Compound  Space group  Case  Method  Remark  Result
PtSSe/SnS2 heterobilayer (top/bottom) in AbC/BaC stacking, upper layer Se-Pt-S bottom to top  -  stacking written from the bottom layer up, anion sites capitalized, lattice mismatch fully accommodated by strain  HSE06-D3(BJ) on r²SCAN+rVV10 geometries  not checked against measurements; sensitive to the layer spacing, which this method didn't relax  energy referenced to the AbC AcB stacking order 12.31 meV per unit cell
baddeleyite-type hafnia  -  complex of barium substituting for hafnium and a copper interstitial, charge +1, spin 1, about C1 symmetry, nucleus: Hf with 7 O at 2.03 to 2.37 Å, 3.35 Å from the atom with the most spin  r²SCAN on HSE06 geometries  hardly checked against measurements for such a metal; the isotropic part lacks core polarization  isotropic component of the ¹⁷⁷Hf hyperfine tensor -11.2 MHz; dipolar ¹⁷⁷Hf hyperfine coupling constant T (A∥ = a_iso + 2T) 0.27 MHz
AlN(10-10) passivated with one OH group on every outermost Al and one H atom on every outermost N  -  band of the bend of NH bonded to three Al (the lower in wavenumber of 2 such; one mode per cell) at the reacting site after the step O-H* + HfCl4 → O-HfCl3* + HCl, cell covering 0.9 square nanometres  rev-vdW-DF2  not checked against measurements; the product may have lower forms  IR band intensity per simulation cell (electric field along the surface normal) 16 km/mol
wurtzite AlN with Mg on 8.33% of the cation sites and Zr on 8.33% of the cation sites  -  (0001) film at -1% biaxial strain, one quasi-random Al40Mg4Zr4N48 cell, lowest unconstrained path found for polarization reversal in 48 formula units  r²SCAN+rVV10  -  V‡ per cation site 21.91 Å3; axial ratio c/a at the transition state 1.631; calculated energy gap (at the transition state) 3.0 eV
monolayer of MoS2, then modified (S replaced by 2 O: 2.9 per nm²)  -  recoil ejection of SO2 from the surface, kick along the outward normal to the group SO2 as a whole with ligands that it shared with its neighbours, which has 1 S-O and 1 O-Mo bonds to the surface and whose S lies 0.87 Å below the highest atom, 1.40 nm² cell at 0 K  HSE06 on r²SCAN geometries  not checked against measurements  unrelaxed removal energy of neutral SO2 (all atoms fixed) 2.96 eV
Nb4N3  I4/mmm  Ge migration by the interstitial mechanism  PBEsol on r²SCAN geometries  not checked against measurements; a lower path may be missing  Em in the (001) plane 4.05 eV; upper bound on the migration barrier for three-dimensional diffusion 6.18 eV; formation energy of the highest transition state for Ge migration, referenced to bulk Ge 7.44 eV
4H-SiC(0001) with 1 ML of OH atop the surface Si atoms  -  band of the bend of OH bonded to Hf and Si (the higher in wavenumber of 2 such; one mode per cell) at the reacting site after the step O-H* + Hf(NMe2)4 → O-Hf(NMe2)3* + HNMe2, cell covering 1.0 square nanometres  rev-vdW-DF2  not checked against measurements; an idealized termination; the product may have lower forms  IR band intensity per simulation cell (electric field along the surface normal) 34 km/mol
amorphous In-Ga oxide (In:Ga = 1:1)  -  O atom (bonded to 3 In at 2.01 to 2.10 Å), defect-free, quenched sample 6  r2SCAN  such values missed their lab check; a learned potential made the glass  ¹⁷O quadrupole coupling C_Q (eQV_zz/h) 5.44 MHz; electric field gradient asymmetry parameter 0.57
second transition state in the aqueous cleavage of the Si-O bond of Si(OH)2-O in the ring Si(OH)2O(SiH2O)3 (a cluster model of SiO2) by HF2⁻ with NH4⁺  -  3 further explicit waters, etchant at 1 mol/L, its parts already together, associative path; at this point: H transfer  ωB97M-V/SMD//B3LYP-D4  -  Si-O Wiberg bond order (bond to the leaving group) 0.40; IAO charge on the central Si atom 1.91 e; leaving-oxygen IAO charge -0.92 e
amorphous In-Ga-Zn oxide (In:Ga:Zn = 1:1:2)  -  O atom (of a hydroxyl; neighbours Ga at 1.90 Å (which has 4 O), In at 2.22 Å (6 O), In at 2.47 Å (6 O); H at 1.038 Å; 1.04 Å from the defect) at interstitial H (charge -1; as a hydroxyl; nearest metals Ga at 2.3 Å, Ga at 2.4 Å, In at 2.8 Å, In at 2.8 Å and Zn at 2.9 Å)  r2SCAN  such values missed their lab check; a learned potential made the glass; it may ionize in a larger cell; metals trap two of the electrons, and in HSE06 such forms are almost never as stable as charge +1; includes a lasting rearrangement of the glass  ¹⁷O quadrupole coupling C_Q (eQV_zz/h) 4.08 MHz; electric field gradient asymmetry parameter 0.23
the gas-phase ligand exchange IrF6 + Al(N(CH3)2)3 → Ir(N(CH3)2)F5 + Al(N(CH3)2)2F  -  -  ωB97X-D3(BJ)  spin-contaminated  length of the newly formed Ir–N bond in the first product 1.94 Å; MBO(Ir–N) for the new bond in the first product 0.92; q_Hirshfeld(Ir) in product 1 0.67 e
InGaZnO4 (amorphous)  -  O vacancy holding one H (charge 0; as H on metal; the missing O was bonded to 1 Ga and 3 Zn; nearest metals Zn at 1.7 Å, Zn at 1.9 Å, Ga at 2.1 Å, Zn at 2.2 Å and In at 3.4 Å)  HSE06  not checked against measurements; a learned potential made the glass; it may ionize in a larger cell  E(q) − [E(q+1) + E(q−1)]/2 (positive means charge state q is never stable) 1.02 eV
6-atom In cluster on CH3-terminated Si(111), with one CH3 per top-layer Si atom  -  most favorable lying-down configuration  r²SCAN+rVV10  may include a change of the surface itself  shortest In-In distance in the cluster 2.83 Å; nearest-neighbor distance to a surface H atom 3.19 Å; Σq_Bader over the cluster atoms 0.12 e; cluster net spin magnetic moment from Hirshfeld analysis 0.0 μ_B; cluster adhesion energy referenced to the unrelaxed gas-phase cluster in its supported shape (positive means bound) 0.83 eV
Si2H6* dissociating to SiH3SiH2* + H* on Ni/Si-terminated NiSi(111) at 1.9 Me-amd/nm²  -  1.54 nm² cell, Me-amd: N,N'-dimethylacetamidinate  RPBE//rev-vdW-DF2  not checked against measurements; an adsorbed state may be short-lived; the layer rearranges into a higher form than its reference, and a lower one may exist; the search may have missed a lower arrangement of the layer  reaction energy for separately adsorbed reactants and products -1.84 eV
Si-O bond hydrolysis of Si(OH)3-OH with H2SO4 assistance in aqueous medium  -  1 M pre-complexed etchant, +3 explicit H2O, associative route  ωB97M-V/C-PCM//B3LYP-D4  this method missed its lab check  G(reactant complex) − G(separated reactants) at 25 °C 11.6 kJ mol⁻¹; ΔG of the first intermediate (adduct) vs. separated reactants at 25 °C 46.7 kJ mol⁻¹; ΔG(IM2) relative to isolated reactants (adduct, T = 25 °C) 53.0 kJ mol⁻¹; free energy at 25 °C of the third activated complex (cleavage of the Si-O bond) with the separated reactants taken as zero 56.2 kJ mol⁻¹; Gibbs energy ΔG of the post-reactive complex relative to the reactants at infinite separation (25 °C) 12.6 kJ mol⁻¹
an extra Co atom in amorphous SiOₓ with x = 1.5  -  mean over cells' lowest sites  DD-PBE0 on r²SCAN geometries  not checked against measurements; the glass is a bond-switching model; an electronic state is unsure  E(0/1-) - E_VBM 4.10 eV
amorphous In-Zn mixed oxide with a molar In-to-Zn ratio of 1:2  -  In atom (bonded to 6 O; 3.67 Å from the defect) at an O vacancy holding one H (charge +1; as H on metal; the missing O was bonded to 1 In and 3 Zn; nearest metals Zn at 1.7 Å, In at 1.9 Å, Zn at 2.2 Å, Zn at 2.7 Å and In at 3.3 Å)  r2SCAN  not checked against measurements; a learned potential made the glass; without the cell's charged background, about 0.2 eV higher per unit of positive charge; with the core hole its sign may differ  ΔEB(In 1s, initial state) with respect to the pristine-film In average -0.32 eV; initial-state contribution to the In 1s binding energy shift, referenced to the same atom with no defect present -0.12 eV
non-crystalline In–Ga–Zn oxide with [In]:[Ga]:[Zn] = 3:2:1  -  O atom (bonded to 2 In, 1 Ga and 1 Zn at 1.89 to 2.19 Å), defect-free quenched configuration #3  r2SCAN  such values missed their lab check; a learned potential made the glass  ¹⁷O quadrupole coupling C_Q (eQV_zz/h) 1.69 MHz; electric field gradient asymmetry parameter 0.28
amorphous SiO2 slab bearing 4.1 OH per square nanometer of surface  -  band of the O-H stretch of hydrogen-bonded OH bonded to Si (one mode per cell) at the reacting site after the step O-H* + O-HfBr3* → (O)2HfBr2* + HBr (earlier: HfBr4 binds at O-H and loses Br as HBr), cell covering 1.5 square nanometres  PBEsol  not checked against measurements; one small patch, and a learned potential made the glass; the product may have lower forms; rough, from few k-points  absolute IR intensity A per cell (E ∥ surface, both directions summed) 1900 km/mol
reaction of adsorbed Hf(NH2)F to give adsorbed Hf(HF)(NH) on a slab of HfN(100) terminated by Hf/N  -  -  rev-vdW-DF2  this method missed its lab check; the path's real top is probably higher; probably too high; only an estimate, as no saddle converged; a reactant or product has no intact minimum  barrier height from the adsorbed reactant to the transition state 2.84 eV
amorphous In-Zn mixed oxide with a molar In-to-Zn ratio of 1:1  -  O atom (bonded to 3 In and 2 Zn; 3.95 Å from the defect) at interstitial H (charge +1; as a hydroxyl; nearest metals In at 2.6 Å, Zn at 2.6 Å, In at 2.6 Å, In at 2.7 Å and In at 3.2 Å)  HSE06 on r²SCAN geometries  such values missed their lab check; a learned potential made the glass  ¹⁷O quadrupole coupling C_Q (eQV_zz/h) 1.29 MHz
amorphous In-Zn oxide (In:Zn = 1:5)  -  O atom (bonded to 1 In and 3 Zn; 3.21 Å from the defect) at an O vacancy (charge +2; the missing O was bonded to 2 In and 2 Zn; nearest metals Zn at 2.0 Å, In at 2.4 Å, Zn at 2.6 Å, In at 2.9 Å and Zn at 3.3 Å)  r2SCAN  such values missed their lab check; a learned potential made the glass  ¹⁷O quadrupole coupling C_Q (eQV_zz/h) 2.19 MHz; electric field gradient asymmetry parameter 0.84
outward diffusion of O at the TiN(100) surface  -  from the preferred subsurface site in the top 2.15 Å to the preferred adsorption site, at 1.4 O atoms per nm²  BEEF-vdW + harmonic transition-state theory on rescaled rev-vdW-DF2 geometries and vibrations  not checked against measurements; a host atom moved far off its site  log₁₀(k/s⁻¹) at 200 °C 12.6; log₁₀(k/s⁻¹) at 300 °C 12.6; log₁₀(k/s⁻¹) at 400 °C 12.6
In2O3 (amorphous)  -  In atom (bonded to 5 O; 3.99 Å from the defect) at an O vacancy with one H 3.3 Å away (charge -1; as H on metal; the missing O was bonded to 3 In; the metals nearest to the vacant site are In at 1.4 Å, In at 1.9 Å, In at 2.3 Å, In at 3.1 Å and In at 3.8 Å)  r2SCAN  such values missed their lab check, which had only other elements; a learned potential made the glass; metals trap two of the electrons, and in HSE06 such forms are almost never as stable as charge +1  indium-115 quadrupolar coupling C_Q 315 MHz; electric field gradient asymmetry parameter 0.07
NH on Al/Co-terminated CoAl(110) with 6.6 preadsorbed Al(CH3) per nm²  -  0.91 nm² of surface per periodic cell  rev-vdW-DF2  an adsorbed state may be short-lived  d_min(N–Al), adsorbate N to surface Al 1.84 Å; d_min(N–Co), adsorbate N to surface Co 1.95 Å; N-H bond length of the adsorbed species 1.02 Å
Si vacancy with added 2 H near the interface of nitrided SiO2 on 4H-SiC(11-20)  -  distance 2.2 Å from interface 1 into 4H-SiC  HISS  one site in one model; a broken-symmetry spin state; not checked against measurements  −ΔE for the capture of 2 free H atoms, with q = -1 before and after capture 8.77 eV
[B(C2H4NO2)(OH)2](aq) + H2O ⇌ [B(C2H4NO2)(OH)3]⁻(aq) + H⁺(aq)  -  ligand, in any protonation state: glycinate  ωB97M-V/SMD//B3LYP-D4 with 12 explicit outer waters plus a DLPNO-CCSD(T) correction found without them  the same calculation in ωB97M-V/SMD missed its lab check; the method's mean absolute error on like measurements is 1.9 log units  −log Ka at 25 °C 8.0
amorphous In-Zn mixed oxide with a molar In-to-Zn ratio of 2:1  -  O atom (bonded to 2 In and 2 Zn; 3.19 Å from the defect) at interstitial H (charge -1; as H on metal; nearest metals In at 1.8 Å, In at 1.9 Å, In at 3.0 Å, In at 3.4 Å and Zn at 3.7 Å)  LAK on r²SCAN geometries  such values missed their lab check; a learned potential made the glass; usually not the lowest form at this charge; includes a lasting rearrangement of the glass  ¹⁷O quadrupole coupling C_Q (eQV_zz/h) 1.57 MHz
edge Si-H bond cleavage of SiH-H by NH2O⁻ in water, on a ten-atom Si cage terminated with H like a (100) face (silicon cluster model)  -  associative pathway, 3 additional explicit waters, etchant concentration 1 mol/L  r²SCAN-D4/SMD//B3LYP-D4  this method missed its lab check; the change with temperature is unreliable  lg(k/s⁻¹) per bond from Eyring theory at 80 °C and c(etchant) = 1 mol/L 2.5
O-adsorbed ZrN(100) (θ = 19.1 O/nm², initially adsorbate-free surface)  -  simulation cell with a 0.84 nm² cross-section parallel to the surface  r²SCAN+rVV10  a rebuilt layer, which a real surface needn't reach; the slab may be too thin  electron work function 4.88 eV; change in surface work function compared with the surface before modification 2.59 eV
Ga at the (10-12)[1-210] symmetric tilt grain boundary in hcp Ru  -  one solute atom per 0.69 nm²  RPBE  only its sign in r2SCAN was checked against measurements  effect of solute on work of separation, per solute atom, Rice-Wang (positive = cohesion-enhancing, negative = embrittling), without solute rearrangement to other surface sites -0.58 eV
the gas-phase ion-pair formation e⁻ + BCl2(hfac) → BCl(hfac)⁺ + Cl⁻ + e⁻  -  hfac: hexafluoroacetylacetonato  PBE0-D3(BJ)//ωB97X-D3(BJ)  not checked against measurements  thermochemical onset at 0 K 6.98 eV